Calculated properties

When tetragonal MgAuCu₂(100) (I4/mmm, No. 139) (film 5.8 angstroms in thickness) is calculated with DFT-PBEsol, the electronic DOS in a window of about ±0.2 eV centered on the Fermi energy is 0.337 states/eV per atom.